Crystal & System & Functional & Remark & Result \\
\hline
Si(111) with every atop Si site capped by one H atom & ordered monolayer of the alkene C10H20 (Si-H* + R-CH=CH2 → Si-CH2CH2R*, R = octyl), 5.21 molecules/nm², 2 per cell & BEEF-vdW on rev-vdW-DF2 geometries & this kind of calculation missed its lab check; such changes were mostly too negative & change in work function on coating (the step in the vacuum level, with no band bending) -0.88 eV \\
clean Mo(110) & ordered monolayer of the alkyne C6H10 (R-C≡CH → RCC* + ½ H2, R = butyl), 4.09 molecules/nm², 2 per cell & r2SCAN+rVV10 on rev-vdW-DF2 geometries & this kind of calculation missed its lab check; such changes were mostly too negative & change in work function on coating -0.91 eV \\
hydroxylated α-Al$_{2}$O$_{3}$(0001) (15.3 bridging OH/nm²) & ordered monolayer of the aminosilane C15H35NSi (O-H* + R-SiMe2(NMe2) → O-SiMe2R* + HNMe2, R = undecyl), 2.04 molecules/nm², 2 per cell & BEEF-vdW on rev-vdW-DF2 geometries & this kind of calculation missed its lab check; such changes were mostly too negative & change in work function on coating (the step in the vacuum level, with no band bending) 0.30 eV \\
clean Ta(110) & ordered monolayer of the thiol C4H10S (R-SH → RS* + ½ H2, R = butyl), 4.35 molecules/nm², 1 per cell & rev-vdW-DF2 & this kind of calculation missed its lab check; such changes were mostly too negative & change in work function on coating -2.43 eV \\